Computed values

Task: estimate the r2SCAN result for Ta₇W (P-4m2, No. 115).
Answer: volume 18.2 Å³/atom

Task: estimate the r2SCAN result for LiAg₃Cu₂P₂S₈ (C2, No. 5).
Answer: volume 19.4 Å³/atom